LiGaSSe (space group I212121), -2% biaxial strain in the (010) plane | r2SCANh | calculated E_gap: 3.85 eV
rhombohedral Ge3BiGaTe6 (space group R3m, rhombohedral) | r2SCAN+rVV10 (remark: without LO-TO splitting) | top zone-centre optical mode: 195 cm^-1
VTl2F4 (space group I4/mmm) | HSE06 hybrid DFT | softest optical mode frequency at q = 0 (negative if unstable): 27.36 cm^-1
2H-WSe2 (space group P63/mmc), +0.75% biaxial strain in the (0001) plane | PET-OMat-S+D3(BJ) (machine-learned potential) | ΔE vs. the undeformed cell: 1.537 meV atom⁻¹ | mean biaxial stress (tension positive): 1.619 GPa